First-principles data

compound, case, functional, remark, "ΔG‡(25 °C, largest rise from reactants or any earlier minimum) [kJ mol⁻¹]", log10(k_Eyring/s⁻¹) per bond at 25 °C with 1 mol/L etchant, base-10 logarithm of the second-order rate constant per bond in L/(mol·s) from the Eyring equation at 25 °C and infinite dilution
the aqueous oxidation of the Ge-H bond of GeH3-H by ClO⁻, "3 further explicit waters, etchant at 1 mol/L, one-step oxidation", ωB97M-V/SMD//B3LYP-D4, "this method missed its lab check; B3LYP-D4 and ωB97M-V disagree, so the saddle may be misplaced; only the oxidant's O transfer was searched, and its Cl transfer may be much faster; ωB97M-V's barriers for Ge and SiGe are far above those from measured etch rates", 134.8, -10.8, -10.8